DFT results

According to PBEsol, Au$_{4}$TiBa$_{3}$ in I$\bar{4}$3m has an E$_{f}$ of -0.35 eV per atom.

According to r2SCAN+rVV10, Li2BeSe2 in P-4m2 has an E$_{f}$ of -1.12 eV per atom.